First-principles data

PBE+D3(BJ) gives TaInSe$_4$ (P$\bar{6}$m2) (at 1 GPa) a volume of 22 Å³/atom.